{"formula": "Ir-Cu-Pt-Al compound Ir2CuPtAl4", "sg": "C222", "xc": "DFT-r2SCAN", "enthalpy of formation [eV atom⁻¹]": -0.85}